At the SevenNet-l3i5 (machine-learned potential) level, a neutral vacant Br site (Va_Br) in Ag2RhBr6 in No. 162 (27-atom simulation cell, with respect to the elemental phases) (remark: doubtful: it includes the strain energy of another functional's geometry) shows an E_form of 0.88 eV.
According to HSE06, neutral Nb on the Ru site (Nb_Ru) (next to 1 Nb, 3 Ta and 4 Ti) in Ti3Ta2NbRu6 in No. 164 (36-atom simulation cell, with respect to the elemental phases) (remark: doubtful: it includes the strain energy of another functional's geometry) has an E_form of -0.17 eV.
At the r2SCAN level, a neutral vacant H site (Va_H) in Cs2NaScH6 in No. 225 (40-atom simulation cell, with respect to the elemental phases) shows an E_form of 1.29 eV.
At the BEEF-vdW level, a neutral Mg-on-Pt antisite in Mg3Pt3Al2 in P63/mcm (32-atom cell, from the pure elements) shows an E_form of 1.89 eV.